DFT results

HISS gives C_O near the interface of an a-SiO2 layer on a-InGaZnO4 (model #2) (3.4 Å into the a-InGaZnO4 from interface 2) (remark: one site in one model; the glass itself may hold the carrier; includes a wider rearrangement of the stack; an unsure charge correction; its depth differs with its charge; the same calculation in HSE06 missed its lab check) a thermodynamic charge-state transition energy (+6/+4) measured from the valence band top of amorphous InGaZnO4 of 2.62 eV.